compound & system & functional & remark & substrate work function before coating [eV] \\
\hline
clean Ta(110) & ordered monolayer of the carboxylic acid C5H10O2 (R-COOH → RCOO* + ½ H2, R = butyl), 3.72 molecules per square nanometre, with 2 in the computational cell & rev-vdW-DF2 & not checked against measurements & 4.99 \\